First-principles data

GGA-PBEsol gives Co in Fm-3m (in tension along [110], other stresses relaxed) (remark: past the first instability in PBEsol) a length of the most stretched Co–Co bond at 6.2% tensile strain of 2.606 Å, a length of the most stretched Co–Co bond at 7.5% tensile strain of 2.636 Å, a length of the most stretched Co–Co bond at 8.6% tensile strain of 2.663 Å, a length of the most stretched Co–Co bond at 10% tensile strain of 2.698 Å and a length of the most stretched Co–Co bond at 12.5% tensile strain of 2.759 Å.
r2SCAN meta-GGA predicts that cobalt aluminide (CoAl) in Pm-3m (under [100] uniaxial tensile stress) (remark: run without spin, though a magnetic state lies lower at the highest stress; past the first instability in r2SCAN) has a length of the most stretched Co–Co bond at 42.5% tensile strain of 4.018 Å, a length of the most stretched Co–Co bond at 45% tensile strain of 4.089 Å, a length of the most stretched Co–Co bond at 47.5% tensile strain of 4.159 Å, a length of the most stretched Co–Co bond at 50% tensile strain of 4.230 Å, a length of the most stretched Co–Co bond at 52.5% tensile strain of 4.300 Å and a length of the most stretched Co–Co bond at 55% tensile strain of 4.371 Å.
r2SCAN meta-GGA gives cobalt monosilicide (CoSi) in P2_13 (B20 structure, shear plane (001), shear direction [010], other stress components held at zero) a length of the most stretched Co–Co bond at 0% shear strain of 2.695 Å, a length of the most stretched Co–Co bond at 1.4% shear strain of 2.714 Å, a length of the most stretched Co–Co bond at 3.5% shear strain of 2.746 Å, a length of the most stretched Co–Co bond at 7% shear strain of 2.805 Å, a length of the most stretched Co–Co bond at 10.5% shear strain of 2.875 Å and a length of the most stretched Co–Co bond at 14% shear strain of 2.960 Å.